Simulation summary

| Formula | System | Theory | Remark | Result |
|---|---|---|---|---|
| Si on In's site in free-standing monolayer InSe | - | dielectric-dependent range-separated hybrid r²SCAN | - | charge state with the lowest formation energy at midgap EF 1 e; most positive stable charge state 1 e; stable charge state, min. -1 e |
| a-SiO2 (4.1 OH/nm²) | reaction C2F3O2* + H* → CF3COOH at a full inhibitor layer of CF3COOH (bound by CF3COOH + OH* → C2O2F3* + H2O; 3.4 per nm²), 1.45 nm² of surface per supercell | transition-state theory on r²SCAN+rVV10 | this method missed its lab check on layers' densities and losses; one patch of a glass that a learned potential made; the adsorbed product is no minimum; the slab has a lower form | Ea,des of the gaseous product at 250 °C (Arrhenius) 0.63 eV; log10 of the prefactor of desorption of the gaseous product in s⁻¹ at 250 °C 17.2; decadic logarithm of the rate constant for release of the gaseous product from the surface in s⁻¹ at 250 °C 11.1 |